First-principles data

Q: What does DD-PBE0 give for one N atom replacing one O atom in amorphous In-Ga-Zn oxide (In:Ga:Zn atomic ratio 3:2:1) (at an O site originally bonded to Ga at 1.89 Å, Zn at 1.94 Å, In at 2.18 Å, In at 2.49 Å) (remark: a learned potential made the glass; not checked against measurements, and a related check on crystals missed; one site in one model)?
A: The trap depth Ec − Et (1+/1−) is 1.33 eV and the trap level Et − Ev (1+/1−) is 2.03 eV.

Task: estimate the HSE06 (relaxed in HSE06) result for one N atom replacing one O atom in amorphous In-Ga-Zn oxide (In:Ga:Zn atomic ratio 1:2:1) (at an O site originally bonded to Zn at 1.93 Å, Zn at 1.94 Å, Zn at 2.01 Å, Ga at 2.02 Å) (remark: a learned potential made the glass; not checked against measurements, and a related check on crystals missed; one site in one model).
Answer: trap depth Ec − Et (1+/0) 1.00 eV, trap depth Ec − Et (0/1−) 0.85 eV, trap level Et − Ev (1+/1−) 1.69 eV, trap level Et − Ev (1+/0) 1.61 eV and trap level Et − Ev (0/1−) 1.76 eV

Task: estimate the HSE06 (relaxed in HSE06) result for hydrogen interstitial in melt-quenched amorphous InGaZnO4 (3 K/ps) (168-atom sample no. 8) (remark: a learned potential made the glass; not checked against measurements; the RPA puts such levels lower in energy).
Answer: charge transition level ε(+1/-1) below the CBM using the lowest-energy site of each charge state (-1 state restricted to the hydride) -0.77 eV and EC − ε(+1/-1) with each charge state at its lowest-energy site -0.74 eV

Q: What does r²SCAN give for nitrogen substituting for oxygen in amorphous Ga2O3 (at an O site originally bonded to Ga at 1.83 Å, Ga at 1.93 Å, Ga at 1.95 Å) (remark: a learned potential made the glass; not checked against measurements, and a related check on crystals missed; the RPA puts such levels lower in energy; one site in one model)?
A: The trap depth Ec − Et (1+/1−) is 1.40 eV.

Task: estimate the HISS result for interstitial H in amorphous In2O3 (mean over sites) (remark: a learned potential made the glass; not checked against measurements; some of its traps are shallow in r2SCAN, and may ionise in a larger cell).
Answer: trap depth Ec − Et (1+/1−) -0.81 eV and (+1/-1) charge transition level below the conduction band minimum, after any downhill hop in each charge state -0.82 eV

Q: What does HSE06 (relaxed in HSE06) give for a molecule of O2 occupying an interstice in an amorphous oxide of Ga and Zn in the atomic ratio 5:1 (at a site beside a void where it rests at charge 0 as a triplet O2 molecule, with O bonded to no metal, and O bonded to no metal) (remark: a learned potential made the glass; not checked against measurements, and a related check on crystals missed; one site in one model)?
A: The trap depth Ec − Et (0/2−) is 0.85 eV, the trap depth Ec − Et (0/1−) is 1.08 eV and the trap depth Ec − Et (1−/2−) is 0.62 eV.

Q: What does r²SCAN give for interstitial H in amorphous In-Ga-O with an In/Ga atomic ratio of 1/5 (180-atom sample no. 6) (remark: a learned potential made the glass; not checked against measurements; the RPA puts such levels lower in energy)?
A: The charge transition level ε(+1/-1) below the CBM using the lowest-energy site of each charge state (-1 state restricted to the hydride) is -0.94 eV and the EC − ε(+1/-1) with each charge state at its lowest-energy site is -0.66 eV.

Q: What does HISS give for a molecule of O2 occupying an interstice in an amorphous oxide of In and Ga in the atomic ratio 1:2 (at a site beside a void where it rests at charge 0 as a triplet O2 molecule, with O bonded to no metal, and O bonded to no metal) (remark: a learned potential made the glass; not checked against measurements, and a related check on crystals missed; one site in one model)?
A: The trap depth Ec − Et (0/1−) is 1.56 eV.

Q: What does DD-PBE0 give for one N atom replacing one O atom in amorphous In-Ga-Zn oxide (In:Ga:Zn atomic ratio 5:1:3) (at an O site originally bonded to Ga at 1.92 Å, Zn at 2.14 Å, In at 2.26 Å, In at 2.28 Å) (remark: a learned potential made the glass; not checked against measurements, and a related check on crystals missed; one site in one model)?
A: The trap depth Ec − Et (1+/1−) is 0.94 eV and the trap level Et − Ev (1+/1−) is 1.91 eV.

Q: What does HISS give for oxygen vacancy in 1:1:4 amorphous In-Ga-Zn oxide (In:Ga:Zn cation ratio) (156-atom sample no. 2) (remark: a learned potential made the glass; not checked against measurements; corrected for the glass's own relaxation)?
A: The EC − ε(+2/0) with each charge state at its lowest-energy site is -0.19 eV.

Q: What does HISS give for N on O's site in amorphous In-Ga-Zn oxide (In:Ga:Zn = 3:1:2) (mean over sites) (remark: a learned potential made the glass; not checked against measurements, and a related check on crystals missed; a single hole may be bound too weakly)?
A: The trap depth Ec − Et (1+/0) is 1.03 eV, the trap depth Ec − Et (0/1−) is 0.87 eV, the trap level Et − Ev (1+/0) is 2.04 eV and the trap level Et − Ev (0/1−) is 2.21 eV.

Q: What does HISS give for N on O's site in amorphous In-Ga-Zn oxide (In:Ga:Zn = 2:1:2) (at an O site originally bonded to Zn at 1.98 Å, In at 2.08 Å, In at 2.09 Å) (remark: a learned potential made the glass; not checked against measurements, and a related check on crystals missed; a single hole may be bound too weakly; one site in one model)?
A: The trap depth Ec − Et (1+/0) is 1.45 eV, the trap depth Ec − Et (0/1−) is 0.82 eV, the trap level Et − Ev (1+/0) is 1.69 eV and the trap level Et − Ev (0/1−) is 2.32 eV.

Task: estimate the HISS result for the F dopant at the O site of amorphous Ga-Zn-O with cation ratio Ga:Zn = 1:5 (at an O site originally bonded to Ga at 1.80 Å, Zn at 1.89 Å, Zn at 1.98 Å) (remark: a learned potential made the glass; not checked against measurements; one site in one model; the ion has left its site, so it's more like an interstitial near a neutral vacancy).
Answer: trap depth Ec − Et (1+/1−) -0.59 eV

Task: estimate the DD-PBE0 result for one N atom replacing one O atom in amorphous In-Ga-Zn oxide (In:Ga:Zn atomic ratio 10:1:1) (at an O site originally bonded to In at 2.09 Å, In at 2.15 Å, In at 2.26 Å, In at 2.42 Å) (remark: a learned potential made the glass; not checked against measurements, and a related check on crystals missed; a single hole may be bound too weakly; one site in one model).
Answer: trap depth Ec − Et (0/1−) 0.94 eV and trap level Et − Ev (0/1−) 1.78 eV

Task: estimate the r²SCAN result for interstitial O2 in an amorphous In–Ga–Zn oxide with atomic ratio In:Ga:Zn = 1:3:2 (at a site beside a void where it rests at charge 0 as a triplet O2 molecule, with O bonded to In at 2.39 Å, and O bonded to Zn at 2.41 Å) (remark: a learned potential made the glass; not checked against measurements, and a related check on crystals missed; one site in one model).
Answer: trap depth Ec − Et (0/2−) 0.79 eV, trap depth Ec − Et (0/1−) 0.88 eV and trap depth Ec − Et (1−/2−) 0.70 eV

Task: estimate the HISS result for oxygen vacancy in 1:3:6 amorphous In-Ga-Zn oxide (In:Ga:Zn cation ratio) (154-atom sample no. 8) (remark: a learned potential made the glass; not checked against measurements).
Answer: EC − ε(+2/0) with each charge state at its lowest-energy site 0.36 eV